Relaxed structures from a DFT study of Si on Al's site at the Al core of the 30° Shockley partial in AlSb (F-43m)

They can include metastable forms and reference structures, such as a clean host or a free molecule. Learned potentials proposed many of the starting structures, and made any amorphous part.

The defect in the dipole's cell (Al287Sb288Si, charge +1), relaxed in r2SCAN:
576
Lattice="23.3494 -21.4254 1.0394 22.1577 21.4254 -0.9375 0 0 17.4789" pbc="T T T"
Sb 13.611 10.245 -0.396
Al 16.154 11.117 -0.261
Al 31.294 11.136 -0.332
Sb 18.728 6.686 -0.21
Sb 26.307 6.67 -0.179
Al 21.259 7.563 -0.176
Al 28.822 7.554 -0.239
Sb 21.23 10.238 -0.19
Sb 28.789 10.226 -0.243
Al 23.756 11.122 -0.186
Sb 16.192 13.804 -0.233
Al 18.733 14.69 -0.156
Al 26.275 14.687 -0.181
Sb 23.867 3.107 -0.091
Al 18.799 4.012 -0.138
Al 26.38 3.998 -0.118
Sb 23.756 13.798 -0.147
Sb 18.806 17.368 -0.063
Sb 26.298 17.363 -0.098
Al 23.997 0.436 0.042
Al 16.573 0.455 0.048
Al 21.346 18.288 -0.038
Sb 14.119 -0.491 0.136
Al 14.142 -3.173 0.299
Al 29.273 -3.111 0.26
Sb 31.924 -7.542 0.43
Al 11.686 -6.872 0.498
Al 34.473 -6.635 0.543
Sb 11.712 -4.242 0.507
Sb 34.524 -3.898 0.459
Sb 9.136 -7.634 0.64
Al 6.645 -3.153 0.77
Si 37.041 -3.069 0.916
Sb 6.699 -0.459 0.931
Al 4.252 0.487 1.043
Sb 44.908 -0.458 1.162
Al 42.417 0.463 1.227
Sb 37.174 -0.444 1.321
Sb 4.611 3.143 1.319
Al 7.179 4.01 1.394
Sb 7.238 6.691 1.496
Al 37.578 4.078 1.611
Sb 37.62 6.737 1.65
Al 9.789 7.543 1.704
Sb 12.44 3.071 1.827
Sb 35.083 3.224 1.795
Al 32.585 7.615 1.8
Sb 32.568 10.275 1.828
Al 12.342 11.151 1.768
Sb 14.91 6.681 1.871
Sb 30.091 6.679 1.937
Sb 17.429 10.248 1.939
Sb 10.438 -0.674 1.996
Al 14.968 4.002 1.954
Al 30.152 4.005 2.004
Sb 22.524 6.673 2.018
Al 17.446 7.567 1.962
Al 25.045 7.557 2.007
Sb 25.012 10.23 1.996
Al 19.965 11.127 1.993
Al 27.53 11.113 1.95
Sb 19.981 13.805 2.033
Sb 27.521 13.784 1.986
Al 22.51 14.697 2.049
Sb 32.715 -0.453 2.119
Sb 20.073 3.116 2.07
Sb 27.648 3.109 2.07
Al 22.596 4 2.083
Sb 22.562 17.374 2.143
Al 25.087 18.282 2.116
Sb 25.299 -0.458 2.222
Al 20.236 0.447 2.246
Al 27.806 0.439 2.184
Sb 17.73 -0.451 2.293
Al 12.822 0.444 2.253
Sb 20.408 -18.289 2.391
Al 22.93 -17.384 2.355
Sb 22.995 -14.711 2.439
Sb 22.931 -4.014 2.377
Al 17.878 -3.124 2.405
Al 25.451 -3.127 2.384
Al 17.974 -13.808 2.501
Al 25.523 -13.82 2.451
Sb 17.977 -11.138 2.531
Sb 25.549 -11.143 2.483
Al 28.081 -10.259 2.533
Al 20.494 -10.249 2.483
Sb 20.471 -7.576 2.466
Sb 28.075 -7.58 2.504
Al 15.421 -6.709 2.549
Al 22.991 -6.688 2.45
Sb 15.377 -4.034 2.499
Sb 30.582 -4.012 2.479
Al 30.607 -6.689 2.591
Al 10.4 -3.288 2.619
Al 33.101 -3.058 2.571
Al 35.025 0.692 2.64
Sb 33.163 -11.183 2.695
Al 12.936 -10.293 2.672
Sb 12.922 -7.63 2.709
Sb 35.71 -7.573 2.761
Al 7.874 -6.76 2.84
Sb 7.885 -4.095 2.904
Al 38.25 -6.72 2.96
Sb 38.298 -4.011 3.042
Al 8.164 0.455 3
Al 40.902 -3.12 3.144
Sb 3.084 -0.461 3.236
Al 0.595 0.462 3.299
Sb 41.158 -0.462 3.386
Al 38.656 0.38 3.501
Sb 8.502 3.081 3.563
Sb 38.8 3.085 3.737
Al 11.079 3.908 3.945
Sb 11.074 6.614 3.919
Al 36.366 7.605 3.856
Al 33.87 4.162 3.992
Sb 33.831 6.802 3.984
Al 13.609 7.548 4.033
Sb 13.611 10.246 3.979
Al 31.309 11.135 4.033
Al 28.83 7.567 4.126
Sb 28.796 10.239 4.125
Al 16.145 11.147 4.104
Sb 16.165 13.842 4.135
Sb 16.255 3.112 4.18
Sb 31.423 3.106 4.174
Al 18.789 4.002 4.237
Al 26.381 3.999 4.249
Sb 18.722 6.678 4.162
Sb 26.316 6.673 4.189
Al 21.253 7.561 4.196
Sb 21.229 10.237 4.18
Al 23.756 11.125 4.184
Sb 23.765 13.803 4.222
Al 18.713 14.702 4.215
Al 26.288 14.695 4.188
Al 31.507 0.414 4.34
Sb 23.871 3.11 4.276
Sb 18.751 17.379 4.309
Sb 26.341 17.375 4.27
Al 21.3 18.286 4.331
Sb 21.534 -0.453 4.419
Sb 29.013 -0.462 4.414
Al 16.407 0.448 4.446
Al 24.036 0.44 4.398
Sb 24.168 -18.287 4.536
Al 19.147 -17.403 4.592
Al 26.706 -17.384 4.552
Sb 26.781 -14.708 4.641
Al 21.731 -13.824 4.632
Sb 24.259 -7.58 4.644
Sb 19.151 -4.02 4.586
Sb 26.737 -4.023 4.589
Al 21.661 -3.124 4.554
Al 29.262 -3.122 4.632
Sb 13.879 -0.472 4.563
Sb 19.212 -14.724 4.67
Al 29.321 -13.825 4.711
Sb 21.75 -11.146 4.665
Sb 29.358 -11.142 4.732
Al 16.72 -10.258 4.727
Al 24.274 -10.256 4.664
Sb 16.698 -7.588 4.718
Al 19.209 -6.692 4.653
Al 26.787 -6.697 4.674
Al 14.099 -3.143 4.674
Sb 14.215 -11.165 4.823
Sb 31.912 -7.561 4.799
Sb 34.472 -3.914 4.804
Al 31.898 -10.258 4.855
Al 11.626 -6.7 4.876
Al 34.442 -6.623 4.907
Sb 11.591 -4.002 4.892
Sb 9.13 -7.622 5.01
Al 6.71 -3.158 5.136
Sb 6.977 -0.475 5.241
Al 37.033 -3.08 5.267
Al 35.11 0.711 5.251
Al 4.449 0.455 5.374
Sb 44.821 -0.46 5.555
Al 42.328 0.457 5.639
Sb 37.432 -0.468 5.716
Sb 4.641 3.127 5.679
Al 7.197 4.001 5.744
Al 37.606 4.074 5.948
Sb 7.248 6.684 5.854
Sb 37.631 6.736 6.018
Sb 35.115 3.231 6.127
Al 9.795 7.544 6.067
Al 12.339 11.169 6.136
Sb 12.4 3.046 6.22
Sb 14.898 6.664 6.246
Al 32.581 7.62 6.198
Sb 32.567 10.278 6.208
Al 14.945 3.979 6.333
Al 30.143 4.009 6.34
Sb 30.086 6.683 6.304
Al 17.434 7.566 6.329
Sb 17.42 10.25 6.3
Al 27.529 11.109 6.321
Sb 20.08 3.118 6.438
Sb 27.641 3.108 6.439
Sb 22.526 6.674 6.386
Al 25.047 7.556 6.373
Sb 25.009 10.229 6.365
Al 19.958 11.127 6.359
Sb 19.976 13.806 6.395
Sb 27.514 13.779 6.363
Al 22.506 14.699 6.412
Sb 32.954 -0.395 6.478
Al 22.6 4.001 6.452
Sb 22.557 17.376 6.494
Al 25.086 18.287 6.467
Sb 17.76 -0.456 6.595
Sb 25.267 -0.462 6.613
Al 20.259 0.448 6.579
Al 27.764 0.436 6.586
Al 22.911 -17.386 6.729
Sb 20.385 -18.292 6.766
Sb 22.987 -14.711 6.811
Al 25.514 -13.814 6.824
Sb 20.469 -7.575 6.842
Al 22.989 -6.689 6.824
Sb 15.381 -4.04 6.84
Sb 22.927 -4.017 6.753
Al 17.881 -3.128 6.759
Al 25.447 -3.131 6.756
Al 12.666 0.426 6.806
Al 17.979 -13.803 6.87
Sb 17.979 -11.134 6.905
Sb 25.546 -11.138 6.853
Al 28.08 -10.253 6.906
Al 20.495 -10.248 6.856
Sb 28.08 -7.573 6.874
Al 15.427 -6.714 6.904
Sb 30.585 -3.991 6.852
Al 33.109 -3.04 6.91
Al 12.936 -10.296 7.007
Sb 12.925 -7.635 7.003
Al 30.612 -6.674 6.957
Sb 33.165 -11.184 7.062
Sb 35.708 -7.557 7.124
Al 7.867 -6.771 7.219
Al 10.373 -3.284 7.194
Sb 7.862 -4.11 7.312
Al 38.251 -6.695 7.366
Sb 38.303 -4.014 7.459
Sb 3.125 -0.454 7.526
Al 40.862 -3.127 7.552
Al 0.629 0.461 7.612
Al 8.004 0.483 7.556
Sb 10.37 -0.666 7.81
Sb 41.062 -0.454 7.817
Al 38.562 0.483 7.966
Sb 8.463 3.112 7.954
Sb 38.788 3.153 8.131
Al 36.364 7.613 8.221
Al 11.056 3.924 8.327
Al 33.863 4.057 8.342
Sb 11.065 6.624 8.292
Sb 33.854 6.726 8.347
Sb 13.609 10.25 8.344
Al 13.603 7.554 8.402
Al 31.295 11.134 8.404
Sb 16.276 3.114 8.546
Sb 31.387 3.136 8.532
Sb 18.725 6.693 8.529
Al 28.823 7.554 8.499
Sb 21.225 10.243 8.549
Sb 28.79 10.225 8.495
Al 16.149 11.135 8.479
Sb 16.178 13.819 8.509
Al 31.597 0.476 8.619
Sb 23.869 3.106 8.649
Al 18.798 4.018 8.602
Al 26.382 3.997 8.621
Sb 26.308 6.669 8.56
Al 21.256 7.568 8.564
Al 23.752 11.125 8.554
Sb 23.749 13.801 8.593
Al 18.719 14.701 8.584
Al 26.27 14.688 8.559
Sb 26.29 17.364 8.642
Sb 29.094 -0.45 8.748
Sb 18.785 17.377 8.675
Al 21.326 18.286 8.701
Sb 21.488 -0.452 8.8
Al 23.998 0.435 8.782
Al 16.573 0.457 8.788
Sb 24.176 -18.288 8.894
Al 26.714 -17.388 8.907
Al 21.65 -3.123 8.925
Sb 14.119 -0.49 8.876
Al 19.148 -17.388 8.973
Sb 19.214 -14.712 9.043
Sb 26.785 -14.712 9
Al 21.733 -13.818 9.005
Sb 21.755 -11.142 9.036
Al 24.278 -10.252 9.036
Sb 24.265 -7.577 9.014
Al 19.197 -6.688 9.025
Al 26.792 -6.69 9.043
Sb 19.136 -4.014 8.958
Sb 26.739 -4.015 8.96
Al 14.143 -3.173 9.039
Al 29.264 -3.115 8.999
Al 29.327 -13.837 9.073
Sb 29.358 -11.151 9.099
Al 16.709 -10.255 9.098
Sb 16.682 -7.583 9.091
Sb 14.193 -11.142 9.192
Al 31.896 -10.26 9.222
Sb 31.908 -7.563 9.167
Al 11.686 -6.873 9.237
Sb 11.713 -4.242 9.246
Sb 34.463 -3.911 9.164
Al 34.436 -6.615 9.271
Sb 9.136 -7.636 9.378
Al 6.638 -3.153 9.51
Al 37.019 -3.06 9.653
Sb 6.697 -0.46 9.67
Al 4.25 0.486 9.781
Sb 44.903 -0.46 9.902
Al 42.408 0.454 9.966
Sb 37.191 -0.401 10.096
Sb 4.609 3.142 10.058
Al 7.178 4.01 10.134
Sb 7.238 6.69 10.236
Al 37.578 4.085 10.35
Sb 37.622 6.744 10.39
Al 9.789 7.545 10.444
Sb 35.072 3.263 10.541
Al 32.586 7.619 10.537
Al 12.34 11.169 10.504
Sb 12.44 3.072 10.566
Sb 14.91 6.683 10.61
Sb 32.569 10.278 10.566
Sb 10.437 -0.673 10.735
Al 14.968 4.004 10.694
Al 30.154 4.006 10.742
Sb 30.093 6.68 10.675
Al 17.444 7.576 10.703
Al 25.045 7.557 10.745
Sb 25.011 10.231 10.733
Sb 17.423 10.258 10.681
Al 19.96 11.133 10.734
Al 27.53 11.113 10.688
Sb 27.519 13.784 10.724
Sb 20.074 3.117 10.808
Sb 27.65 3.109 10.81
Al 22.596 4.001 10.821
Sb 22.524 6.674 10.756
Sb 19.972 13.811 10.773
Al 22.503 14.7 10.79
Sb 32.739 -0.447 10.859
Al 27.81 0.438 10.923
Sb 22.549 17.376 10.884
Al 25.077 18.282 10.857
Sb 17.73 -0.451 11.033
Sb 25.301 -0.458 10.962
Al 12.821 0.445 10.993
Al 20.236 0.448 10.984
Sb 20.404 -18.294 11.13
Al 22.924 -17.387 11.095
Sb 22.933 -4.013 11.119
Al 17.879 -3.123 11.144
Al 25.454 -3.127 11.127
Sb 22.994 -14.712 11.179
Al 17.975 -13.801 11.242
Al 25.521 -13.822 11.191
Sb 25.547 -11.145 11.223
Al 20.496 -10.246 11.223
Sb 20.473 -7.573 11.206
Sb 28.071 -7.582 11.244
Al 22.993 -6.686 11.191
Sb 15.379 -4.034 11.238
Sb 30.562 -4.011 11.226
Sb 17.979 -11.133 11.271
Al 28.078 -10.26 11.272
Al 15.422 -6.709 11.288
Al 30.601 -6.688 11.325
Al 33.08 -3.069 11.269
Al 35.053 0.727 11.346
Sb 33.164 -11.182 11.433
Al 12.938 -10.293 11.411
Sb 12.923 -7.63 11.448
Al 10.399 -3.288 11.357
Sb 35.713 -7.557 11.485
Al 7.874 -6.761 11.578
Sb 7.884 -4.096 11.641
Al 38.258 -6.698 11.723
Al 8.163 0.455 11.739
Sb 38.323 -4.018 11.825
Al 40.885 -3.136 11.908
Sb 3.083 -0.461 11.975
Al 0.594 0.461 12.035
Sb 41.155 -0.469 12.129
Al 38.662 0.41 12.22
Sb 8.502 3.081 12.302
Sb 38.805 3.106 12.483
Al 36.369 7.608 12.598
Al 11.079 3.909 12.684
Al 33.865 4.186 12.735
Sb 11.074 6.615 12.658
Sb 33.829 6.822 12.73
Sb 13.611 10.249 12.714
Al 13.609 7.551 12.771
Al 31.31 11.135 12.773
Sb 16.255 3.112 12.919
Sb 31.425 3.113 12.913
Sb 18.722 6.678 12.899
Sb 26.317 6.673 12.927
Al 21.253 7.561 12.934
Al 28.831 7.568 12.865
Sb 21.23 10.238 12.917
Sb 28.796 10.239 12.863
Al 16.145 11.148 12.858
Al 23.756 11.125 12.923
Sb 16.164 13.843 12.893
Al 26.289 14.695 12.926
Sb 23.872 3.11 13.015
Al 18.789 4.002 12.975
Al 26.383 4 12.987
Sb 23.766 13.803 12.959
Al 18.712 14.702 12.963
Sb 26.34 17.375 13.006
Al 24.037 0.441 13.137
Al 31.515 0.42 13.065
Sb 18.752 17.379 13.065
Al 21.3 18.286 13.084
Sb 21.535 -0.452 13.158
Sb 29.02 -0.457 13.155
Al 16.407 0.448 13.185
Sb 24.167 -18.287 13.275
Al 19.149 -17.393 13.33
Al 26.705 -17.383 13.291
Sb 19.152 -4.019 13.326
Sb 26.74 -4.02 13.338
Al 21.662 -3.123 13.294
Sb 13.879 -0.472 13.302
Sb 19.217 -14.715 13.409
Sb 26.782 -14.708 13.38
Al 21.735 -13.819 13.372
Al 29.321 -13.824 13.45
Sb 21.753 -11.142 13.405
Al 24.277 -10.252 13.405
Sb 24.262 -7.577 13.386
Al 19.21 -6.691 13.393
Al 26.791 -6.694 13.416
Al 14.099 -3.143 13.412
Al 29.266 -3.115 13.38
Sb 29.359 -11.14 13.471
Al 16.722 -10.255 13.468
Sb 16.699 -7.586 13.458
Sb 31.914 -7.557 13.535
Sb 34.479 -3.909 13.518
Sb 14.217 -11.162 13.565
Al 31.899 -10.254 13.591
Al 11.627 -6.7 13.614
Al 34.444 -6.616 13.63
Sb 11.591 -4.003 13.629
Sb 9.13 -7.622 13.748
Al 6.71 -3.159 13.873
Al 37.037 -3.074 13.998
Sb 6.977 -0.476 13.98
Al 35.112 0.738 13.96
Al 4.45 0.456 14.112
Sb 44.827 -0.459 14.297
Sb 37.427 -0.46 14.429
Al 42.336 0.46 14.361
Sb 4.641 3.128 14.417
Al 7.198 4.002 14.483
Sb 7.249 6.686 14.593
Al 37.608 4.079 14.69
Sb 37.633 6.739 14.762
Al 9.796 7.546 14.806
Sb 35.115 3.247 14.863
Al 32.579 7.625 14.945
Al 12.342 11.163 14.874
Sb 12.4 3.045 14.959
Sb 14.898 6.663 14.983
Sb 30.086 6.685 15.045
Sb 17.427 10.239 15.041
Sb 32.566 10.283 14.952
Al 14.945 3.978 15.072
Al 30.143 4.012 15.078
Sb 22.527 6.673 15.124
Al 17.437 7.557 15.069
Al 25.048 7.555 15.111
Sb 25.011 10.228 15.103
Al 19.963 11.121 15.1
Al 27.53 11.108 15.06
Sb 19.984 13.8 15.134
Sb 27.515 13.778 15.1
Sb 32.966 -0.368 15.212
Sb 20.08 3.116 15.176
Sb 27.641 3.111 15.179
Al 22.601 4 15.19
Al 22.514 14.696 15.153
Sb 22.569 17.374 15.236
Al 25.095 18.287 15.208
Sb 17.76 -0.457 15.334
Al 20.259 0.447 15.317
Al 27.764 0.44 15.322
Sb 25.268 -0.46 15.353
Sb 20.387 -18.29 15.503
Al 22.913 -17.384 15.469
Sb 22.927 -4.015 15.494
Al 17.88 -3.128 15.498
Al 25.447 -3.128 15.499
Al 12.666 0.425 15.545
Sb 22.99 -14.709 15.55
Al 17.981 -13.801 15.609
Al 25.517 -13.811 15.563
Sb 17.981 -11.132 15.645
Sb 25.551 -11.134 15.593
Al 20.497 -10.246 15.596
Al 28.086 -10.247 15.645
Sb 20.47 -7.574 15.582
Sb 28.089 -7.565 15.615
Al 15.427 -6.713 15.643
Al 22.99 -6.688 15.564
Sb 15.38 -4.04 15.579
Sb 30.615 -3.98 15.604
Al 33.143 -3.005 15.616
Al 12.936 -10.295 15.747
Sb 12.925 -7.634 15.743
Al 30.625 -6.665 15.694
Sb 33.166 -11.18 15.8
Sb 35.706 -7.559 15.854
Al 10.374 -3.284 15.932
Al 7.869 -6.771 15.957
Sb 7.863 -4.11 16.05
Al 38.241 -6.707 16.129
Sb 38.291 -3.985 16.246
Al 40.887 -3.11 16.315
Sb 3.129 -0.453 16.267
Al 8.004 0.483 16.295
Al 0.634 0.465 16.351
Sb 10.371 -0.666 16.549
Sb 41.081 -0.444 16.553
Al 38.574 0.458 16.661
Sb 8.464 3.112 16.693
Sb 38.781 3.132 16.876
Sb 11.065 6.623 17.031
Al 36.362 7.613 16.961
Al 11.056 3.923 17.066
Al 33.866 4.05 17.082
Sb 33.855 6.721 17.092
Al 13.604 7.548 17.141
Al 31.592 0.481 17.349
Sb 16.276 3.113 17.285
Sb 31.387 3.14 17.273
Sb 21.487 -0.452 17.54
Sb 29.091 -0.448 17.486
Sb 24.18 -18.285 17.633
Al 26.718 -17.384 17.646
Al 19.145 -17.398 17.71
Sb 26.789 -14.707 17.74
Al 21.732 -13.821 17.744
Sb 19.133 -4.015 17.698
Sb 26.746 -4.013 17.7
Al 21.647 -3.123 17.665
Sb 19.212 -14.72 17.781
Al 29.332 -13.83 17.812
Sb 21.755 -11.145 17.775
Sb 29.367 -11.141 17.838
Al 16.708 -10.256 17.838
Al 24.279 -10.252 17.775
Sb 16.681 -7.583 17.831
Sb 24.267 -7.576 17.754
Al 19.196 -6.689 17.764
Al 26.795 -6.688 17.783
Sb 14.192 -11.142 17.934
Al 31.907 -10.249 17.961
